Task: estimate the r2SCAN+rVV10 result for 1L InSe in contact with Mo(100) (remark: the sheet didn't stay whole).
Answer: unrelaxed work of separation 4.78 J/m², spacing 1.76 Å, work function of the contact 3.92 eV and change of vacuum level on adding the sheet 1.29 eV